DFT results

Calculations on the reaction OH* + CF3C2H4SH → C3H4F3S* + H2O on amorphous Al₂O₃ with 7.2 OH/nm² (at a gas pressure of 10 Pa, in a 1.11 nm² simulation cell) with transition-state theory on optB88-vdW//r2SCAN+rVV10 (remark: not checked against measurements; one patch of a glass that a learned potential made; the slab has a lower form) yield a Arrhenius activation energy of desorption of the gaseous product (250 °C) of 0.76 eV and a log10 of the rate constant of desorption of the gaseous product in s⁻¹ (250 °C) of 8.3.